r2SCAN meta-GGA gives orthorhombic Mg₂Ni₃Pt₃ (Pmmm) a mean atomic volume of 13.6 Å3/atom.